| Crystal | Space group | System | Theory | Remark | Result |
|---|---|---|---|---|---|
| InGaSe2 | #44 | 2D sheet, 1 layer | SevenNet-l3i5+D3(BJ) (machine-learned potential) | - | cleavage energy Ecl 0.3 J m-2 |
| Ru3CuAl2(11-20) surface | #164 | 4.2 Å film | DFT-HSE06 | - | E_vac − EF 4.6 eV |
| Mn4GaAl(1 0 0) surface | #65 | 3.9 Å film | SevenNet-l3i5 (machine-learned potential) | - | E_surf 1.6 J m-2 |
| Ru3RhAl4(1 0 0) surface | #139 | 10.5 Å film | DFT-PBEsol | - | E_vac − EF 4.8 eV |
| Zr2Ag3 | #139 | - | r2SCAN+D3(BJ) | - | DOS within ~0.4 eV of EF 0.444 states/eV per atom |
| Ca2Zn3Ge | Pmc21 | - | PET-OMat-S (machine-learned potential) | without LO-TO splitting | highest Γ-point phonon frequency 203 cm-1 |
| MgPtPd4(1 0 0) surface | #65 | 3.9 Å film | mBEEF | doubtful: it includes the strain energy of another functional's geometry | E_surf 1.6 J m-2 |
| CrSi(0 0 1) surface | #129 | 10.3 Å film | DFT-r2SCAN | - | magnetic moment per atom 0.7 μB per atom |
| FeCo4 | - | thin (0001)-oriented layer, about 8 Å thick ({111} on the underlying cubic axes), with Pt for the outermost Co | DFT-PBEsol | - | E_vac − EF 4.9 eV |
| VCrCl4I2 | #12 | - | optPBE-vdW | not the ground state | magnetic moment per atom 0.6 μB per atom |
| Ag9Cu(1 1 0) surface | #123 | 6.1 Å film | EAM (force field) | - | E_surf 1.0 J m-2 |
| Mg2SSe(1 0 0) surface | #59 | 3.8 Å film | TPSS | - | calculated VBM–CBM gap 2.3 eV |